First-principles data

Q: What does r²SCAN+rVV10 give for the reaction Al-O + NH3 → Al-NH2 + H-O of one molecule with one Al-O bond in Al<sub>2</sub>SiO<sub>5</sub> glass (at one 1.8 Å bond picked as typical, with the attacked Al bonded to 4 O, and the leaving O to 3 Al at angles of 123° and 127° to the bond, with the molecule beside it, before it reacts) (remark: a learned potential made the glass; other bonds change too)?
A: The Bader charge of the attacked Al is 2.50 e, the Bader charge of the leaving O is -1.65 e, the Bader charge of the molecule's N is -1.49 e and the Bader charge of the transferred H is 0.45 e.

Task: estimate the HISS result for an O–Ga defect pair (O<sub>i</sub>–Ga<sub>Zn</sub>) in InGaZnO<sub>4</sub> (P2/m) (with its cations ordered, net spin 1 μB at charge 0 and 0 μB at charge -1) (remark: one charge is never the lowest (negative U); such values missed their lab check).
Answer: relaxation energy (charge 0, from the geometry of charge -1) 1.46 eV, Huang Rhys factor (charge 0, from the geometry of charge -1) 47, effective phonon energy (charge 0, along the 0/-1 configuration coordinate) 28 meV, relaxation energy (charge -1, from the geometry of charge 0) 2.01 eV, Huang Rhys factor (charge -1, from the geometry of charge 0) 62 and effective phonon energy (charge -1, along the 0/-1 configuration coordinate) 30 meV

Q: What does transition-state theory on PBEsol give for a single Nb adatom at a B step (with a triangular microfacet) of Ti(0001) (remark: the same calculation in r2SCAN+rVV10 missed its lab check on barriers; the adatom is metastable, as it's lower once it enters or rearranges the surface; the prefactor is assumed, and may be tenfold off; only a scale, as the barrier is under 3 kT)?
A: The rate per path of descending the step by exchange (400 °C) is 2.4e+11 s⁻¹.

Q: What does RPBE-D3//r²SCAN+rVV10 give for adsorbed GeH<sub>4</sub> on a bare monoclinic HfO<sub>2</sub> (001) surface (coverage 0.95 per nm², reacted: split into GeH3 (on O) and H (on Hf), 1 Ge-H bond opened) (remark: not checked against measurements; the surface is metastable, as it has a lower form; other products may be lower)?
A: The reactive adsorption energy from the gas (negative if exothermic) is -0.65 eV.